{"formula": "NaCrF6", "sg": "Pnma", "case": "(001) surface, ending in F over 2 F and Cr, from the bulk band edges", "xc": "r2SCAN+U", "electron affinity χ [eV]": 8.3}
{"formula": "(201)-oriented SrO₂ surface", "sg": "Pnma", "case": "O-terminated, with Sr beneath, from the bulk band edges", "xc": "r²SCAN", "electron affinity χ [eV]": 1.1}
{"formula": "(101̄7)-oriented La₂OSeF₂ surface", "sg": "R3̄m", "case": "F-terminated, with O beneath, from the bulk band edges", "xc": "r²SCAN", "electron affinity χ [eV]": 2.3}
{"formula": "AgV3O8", "sg": "P21/m", "case": "(100) surface, ending in O over O and VO, from the bulk band edges", "xc": "r²SCAN", "electron affinity χ [eV]": 6.2}
{"formula": "(101̄4)-oriented SrMnS₂O₈ surface", "sg": "R3̄", "case": "O-terminated, with O and O beneath, from the bulk band edges", "xc": "r2SCAN+U", "electron affinity χ [eV]": 1.8}
{"formula": "(001)-oriented SrBa₃S₄ surface", "sg": "P4/mmm", "case": "BaS-terminated, with BaS and SrS beneath, from the bulk band edges", "xc": "r2SCAN+rVV10", "electron affinity χ [eV]": 2.1}
{"formula": "(110)-oriented Al₂SbP surface", "sg": "I4̄2d", "case": "Al-terminated, with SbP beneath, from the bulk band edges", "xc": "r2SCAN+rVV10", "electron affinity χ [eV]": 4.0}
{"formula": "MnFeSi2O6", "sg": "C2/c", "case": "(010) surface, ending in half a plane of Fe over 2 O, from the bulk band edges", "xc": "r2SCAN+U", "electron affinity χ [eV]": 2.8}
{"formula": "pyroxmangite (MnSiO₃)", "case": "(100) slab, terminated by O (out of MnO₃), with Mn (out of MnO), O (out of MnO), MnO₂ (out of MnO₃) and Si beneath, from the bulk band edges", "xc": "HSE06", "electron affinity χ [eV]": 2.6}
{"formula": "(100)-oriented AlN surface", "sg": "P4₂/mnm", "case": "AlN-terminated, with AlN beneath, from the bulk band edges", "lab value": "AlN (P63mc): electron affinity 1.9 eV", "xc": "r²SCAN", "electron affinity χ [eV]": 1.6}
{"formula": "(101)-oriented AgBa₂TeO₆ surface", "sg": "I4/m", "case": "Ag-terminated, with O beneath, from the bulk band edges", "xc": "r²SCAN", "electron affinity χ [eV]": 3.8}
{"formula": "(101)-oriented NbNdNaKO₅ surface", "sg": "P4/nmm", "case": "Na-terminated, with 2 O beneath, from the bulk band edges", "xc": "HSE06", "remark": "4f levels left out", "electron affinity χ [eV]": 0.3}
{"formula": "(201̄)-oriented Sn₃Zn₃Cu₆Se₄S₈ surface", "sg": "Cm", "case": "Cu₆Se₄S₂-terminated, with Zn₃Sn₃S₆ beneath, from the bulk band edges", "xc": "r²SCAN", "electron affinity χ [eV]": 5.4}
{"formula": "SnP2O6", "sg": "P21/c", "case": "(110) surface, ending in O over O, P, 3 O, PO, SnO, PO and P, from the bulk band edges", "xc": "r2SCAN+rVV10", "electron affinity χ [eV]": 2.9}
{"formula": "(101̄0)-oriented Ir₂CaP₂ surface", "sg": "P3₂21", "case": "P-terminated, with Ir beneath, from the bulk band edges", "xc": "r²SCAN", "electron affinity χ [eV]": 4.4}
{"formula": "(001)-oriented NbSr₂Li₃N₄ surface", "sg": "Pnnm", "case": "Li₂SrN₂-terminated, with Li₂Sr₂Nb₂N₄ beneath, from the bulk band edges", "xc": "HSE06", "electron affinity χ [eV]": 0.2}